Simulation summary

Si substituting for Hf at the 180° domain wall on (010) in ferroelectric orthorhombic (Pca2_1) Hf0.5Zr0.5O2, with the tetragonal pattern kept and the polar layers in register, cations ordered in planes that alternate along c, at -1% biaxial strain across the polar axis, charge 0, defect at (0, 0, 0) of the non-polar parent's cell, one defect per 53 Å² of wall by PBEsol on r2SCAN+rVV10 geometries (remark: not checked against measurements) -> absolute difference in defect energy between the two domains 0.000 eV